DFT results

formula; symmetry; functional; bulk modulus K [GPa]
AuAgPd2Sc2; Amm2; PET-MAD-S 1.6 (machine-learned potential); 106
CuAuK2Te2; P-6m2; DFT-PBEsol; 32
ordered GaP0.5As0.25Sb0.25; I-42m; PET-OMAD-S (machine-learned potential); 66
ordered Ga0.5Al0.5Te; P-6m2; rVV10; 26
ordered ZrPtGe0.5Si0.5; R3m; DFT-PBEsol; 163
Hf4CN3; P4/mmm; MACE-MPA-0 (machine-learned potential); 287
SnSr4Te5; I4/mmm; MACE-MPA-0 (machine-learned potential); 36
NbCd2YO6; R3; DFT-PBEsol; 156